First-principles data

formula; symmetry; case; method; remark; result; observed
rutile VO₂; No. 136; uniaxial [001] strain of -1.2%; PBEsol; -; "electronic density of states near the Fermi level (within about 0.2 eV) 0.518 states/eV per atom; DOS spin polarization near EF 72.01 %; highest spin moment of any atom 0.977 μB; energy relative to the unstrained structure 1.614 meV/atom; uniaxial tensile stress (negative in compression) -4.067 GPa"; -
Cu; Fm-3m; -; r2SCAN+SOC; -; "electronic density of states near the Fermi level (within about 0.2 eV) 0.285 states/eV per atom; average electron speed at the Fermi level 11.40 10⁵ m/s"; -
MnCo₆Pt; No. 123; -; PBE; -; "electronic density of states near the Fermi level (within about 0.2 eV) 1.563 states/eV per atom; DOS spin polarization near EF -21.64 %; highest spin moment of any atom 1.609 μB"; -
PtAu; No. 123; -; PBEsol+SOC; -; "electronic density of states near the Fermi level (within about 0.2 eV) 0.727 states/eV per atom; average electron speed at the Fermi level 5.135 10⁵ m/s"; -
RuCoNiSi₆; No. 156; -; PBEsol; -; electronic density of states near the Fermi level (within about 0.2 eV) 0.375 states/eV per atom; -
HfSiS; P4/nmm; on the lattice of HfSiSe; r2SCAN+rVV10; doubtful; electronic density of states near the Fermi level (within about 0.2 eV) 0.106 states/eV per atom; -
Ni; No. 225; -; PBEsol; -; "electronic density of states near the Fermi level (within about 0.2 eV) 1.714 states/eV per atom; average electron speed at the Fermi level 2.814 10⁵ m/s; DOS spin polarization near EF -79.55 %; highest spin moment of any atom 0.695 μB"; ordered moment = 0.6 μB (fcc, for Ni, 0 K, neutron diffraction)
NiCuAl2; P4/mmm; -; PBEsol; -; electronic density of states near the Fermi level (within about 0.2 eV) 0.236 states/eV per atom; -
NbZrN₂; No. 187; -; PBE; -; electronic density of states near the Fermi level (within about 0.2 eV) 0.380 states/eV per atom; -
L11 PtCu; R-3m; -; LDA; doubtful; electronic density of states near the Fermi level (within about 0.2 eV) 0.406 states/eV per atom; -
Ti₂GeO; No. 65; -; SCAN; -; "electronic density of states near the Fermi level (within about 0.2 eV) 0.311 states/eV per atom; average electron speed at the Fermi level 3.850 10⁵ m/s"; -
NbWC; P3m1; +1% uniaxial strain along [11-20], other dimensions held; vdW-DF-C09; -; "electronic density of states near the Fermi level (within about 0.2 eV) 0.365 states/eV per atom; average electron speed at the Fermi level 6.242 10⁵ m/s; energy relative to the unstrained structure 2.143 meV/atom; uniaxial tensile stress (negative in compression) 5.072 GPa"; -
ordered VSe₀.₅S₀.₅; No. 187; -; PBE; -; "electronic density of states near the Fermi level (within about 0.2 eV) 0.861 states/eV per atom; average electron speed at the Fermi level 3.060 10⁵ m/s"; -
VC; No. 225; at the lattice parameters of TaC; PBE; -; "electronic density of states near the Fermi level (within about 0.2 eV) 0.808 states/eV per atom; average electron speed at the Fermi level 3.531 10⁵ m/s; Voigt–Reuss–Hill shear modulus 100.7 GPa; Young's modulus (Voigt–Reuss–Hill average) 228.8 GPa; c11 191.2 GPa; c12 61.90 GPa"; unstrained VC (Fm-3m): shear modulus = 159 GPa, Young's modulus = 422 GPa
Cu3Au-type Ni₃Pt; -; -; PBE; -; "electronic density of states near the Fermi level (within about 0.2 eV) 1.572 states/eV per atom; DOS spin polarization near EF -65.65 %; highest spin moment of any atom 0.723 μB"; -
WPCl; No. 187; -; LDA; -; electronic density of states near the Fermi level (within about 0.2 eV) 0.643 states/eV per atom; -
Ge₂V₂Te₅; No. 164; -1.5% (0001) biaxial strain; r²SCAN; -; "electronic density of states near the Fermi level (within about 0.2 eV) 0.673 states/eV per atom; DOS spin polarization near EF 91.09 %; highest spin moment of any atom 2.233 μB"; -
1T-PtSe₂; -; under uniaxial strain of +2.4% in the [11̄00] direction, other dimensions fixed; r2SCAN+D3(BJ)-ATM; doubtful: it relaxed to a cell whose proportions differ from the given one's by over 8%; "electronic density of states near the Fermi level (within about 0.2 eV) 0.077 states/eV per atom; energy relative to the unstrained structure 6.529 meV/atom; uniaxial tensile stress (negative in compression) 3.986 GPa"; -
CsTaTe₃; No. 194; -; PBE; -; electronic density of states near the Fermi level (within about 0.2 eV) 0.375 states/eV per atom; -
Ba₂ZrNbO₆; No. 123; under uniaxial strain of +2% in the [100] direction, other dimensions fixed; PBE; -; "electronic density of states near the Fermi level (within about 0.2 eV) 0.238 states/eV per atom; energy relative to the unstrained structure 4.981 meV/atom; uniaxial tensile stress (negative in compression) 5.265 GPa"; -
Fe₂CoNi; No. 63; at the lattice parameters of Fe₂CoPd; PBE; -; "electronic density of states near the Fermi level (within about 0.2 eV) 0.904 states/eV per atom; DOS spin polarization near EF -66.25 %; highest spin moment of any atom 2.856 μB"; -
MoCr3; Cmmm; +2% uniaxial strain along [010]; PBE; -; "electronic density of states near the Fermi level (within about 0.2 eV) 0.785 states/eV per atom; average electron speed at the Fermi level 4.678 10⁵ m/s"; -
Sn₂AsI; No. 166; -; PBE; doubtful; electronic density of states near the Fermi level (within about 0.2 eV) 0.125 states/eV per atom; -
PdPtAsI; -; sheet; PBE; -; electronic density of states near the Fermi level (within about 0.2 eV) 0.402 states/eV per atom; -